Computed values

hybrid DFT (HSE06) run on AsSe2, sheet finished: calculated widest gap in the density of states around E_F = 1.491 eV, calculated gap between the highest occupied and lowest unoccupied levels = 1.491 eV
r2SCAN+D3(BJ) run on Bi5SbS2Te7 (Cm), sheet, 1 layer finished: formation energy from the elements = -0.21 eV per atom
DFT (r2SCAN) run on ZrSn4S10, Cl substituting for S (site 2 of 5) in a sheet, 1 in 20 (remark: doubtful) finished: total magnetization of the cell = 0.333 Bohr magnetons, maximum local spin moment = 0.038 Bohr magnetons
DFT (r2SCAN) run on trigonal calcium lead bromide Ca2PbBr6 (P-31m, No. 162), (10-10) surface plane, thickness t = 6.3 Å finished: surface energy σ = 0.38 J m⁻²
DFT (PBEsol) run on trigonal Y3PtAu2In3 intermetallic (P31m, No. 157), neutral yttrium-on-indium antisite defect, 27-atom cell, chemical potentials of the pure elements finished: E_f = 0.48 eV
DFT (r2SCAN) run on TaNbNi (Fmmm), Pt substituting for Ni, 1 in 12 finished: lattice parameter a = 4.875 angstrom, cell length b = 8.709 angstrom, cell parameter along the c axis = 8.876 angstrom, doped-site bond distance d_avg, averaged over the 10 nearest neighbours = 2.661 angstrom, relative change in volume per atom = 1.169 %
DFT (PBEsol) run on monoclinic Mg3Sc2SiO8 (Cm, No. 8), copper substitutional on magnesium (site 1 of 3), 1/6 substitution finished: substitution energy E_sub = 4.92 eV
DFT (PBEsol) run on orthorhombic barium titanium oxide, gadolinium substitutional on titanium, 1/8 substitution finished: lattice parameter a = 3.997 angstrom, cell length b = 5.746 angstrom, cell parameter along the c axis = 5.777 angstrom, doped-site bond distance d_avg, averaged over the 6 nearest neighbours = 2.197 angstrom, relative change in volume per atom = 4.568 %